r²SCAN predicts that diffusion of the pair of substitutional S and a vacancy on Ru sites along the coincidence interface of RuAl(110) with Ta-terminated WC-type TaN(0001) (6:10 lattice match, 24.7° rotation, strains of 1.6% and -0.5% in TaN) (remark: this method missed its lab check; an idealized interface; the defect's lowest form includes an antisite, and might come apart; a path might leave an antisite behind) has a lowest-direction migration energy relative to bulk of 1.68 eV and a migration barrier in the easiest direction minus the bulk's, plus the segregation energy of 0.85 eV. RPBE gives diffusion of the pair of substitutional Ti and a vacancy on Al sites along the Σ3 (112)[1-10] symmetric tilt grain boundary in L12 Al3Sc (remark: not checked against measurements; not relaxed in its magnetic state) a lowest-direction migration energy relative to bulk of 1.02 eV and a migration barrier in the easiest direction minus the bulk's, plus the segregation energy of -0.20 eV.